Computed values

Cu substituting for Mg in chalcopyrite MgSiAs2 (I-42d) (1 in 16) was studied in DFT (r2SCAN), where its net spin magnetic moment per cell equals 0.968 μ_B and its maximum local spin moment equals 0.222 μ_B.
A substitutional Cr impurity at the Ag site in AgAlO2 (silver aluminium oxide) (No. 194) (substitution level 1/8) was studied in DFT (r2SCAN), where its net spin magnetic moment per cell equals 5 μ_B.
A neutral Pd monovacancy in palladium tin selenide PdSnSe3 (No. 12) (30-atom supercell) was studied in DFT (PBEsol), where its net spin magnetic moment per cell equals 0.000 μ_B and its maximum local spin moment equals 0.000 μ_B.
Within hybrid DFT (HSE06), Mn substituting for Cu (site 1 of 4) in PdAu2Cu4Sn5 (P3m1) (1 in 12) (remark: doubtful) is found to have a net spin magnetic moment per cell of 4.054 μ_B.
Within TASK, a neutral Mn-on-Te antisite defect in MnCu2TeO6 (No. 146) (40-atom supercell) (remark: doubtful: the moment doesn't fit the electron count, so bands are partly filled on this k-mesh) is found to have a net spin magnetic moment per cell of 16.77 μ_B and a maximum local spin moment of 3.507 μ_B.
Within DFT (r2SCAN), a neutral Na monovacancy in Na2TiF6 (disodium hexafluorotitanate) (No. 162) (27-atom supercell) is found to have a net spin magnetic moment per cell of 1 μ_B and a maximum local spin moment of 0.169 μ_B.
A neutral Ni monovacancy in Fe2NiGa inverse Heusler alloy (32-atom supercell) was studied in DFT (r2SCAN) (remark: doubtful), where its net spin magnetic moment per cell equals 42.22 μ_B.
Within HLE17, a substitutional Sb impurity at the S site (5-fold site) in CsPS3 (No. 71) (substitution level 1/18) is found to have a net spin magnetic moment per cell of 1.002 μ_B and a maximum local spin moment of 0.388 μ_B.
Within r2SCAN+rVV10, In substituting for Zn in Zn2MnPN4 (Fmm2) (1 in 8) (remark: doubtful) is found to have a net spin magnetic moment per cell of 0.000 μ_B and a maximum local spin moment of 3.663 μ_B.
Within DFT (r2SCAN), a substitutional Sc impurity at the Cu site in chalcopyrite-type CuPN2 (substitution level 1/8) (remark: doubtful: the moment doesn't fit the electron count, so bands are partly filled on this k-mesh) is found to have a net spin magnetic moment per cell of 1.625 μ_B and a maximum local spin moment of 0.502 μ_B.
N substituting for O (site 2 of 3) in Sr2MnGe2O7 (P-421m) (1 in 28) was studied in PBE0, where its net spin magnetic moment per cell equals 19 μ_B and its maximum local spin moment equals 4.241 μ_B.
Within TASK, a neutral Ac vacancy in Ac2MnO2Se2 (P-1) (28-atom cell) is found to have a net spin magnetic moment per cell of 1 μ_B and a maximum local spin moment of 4.529 μ_B.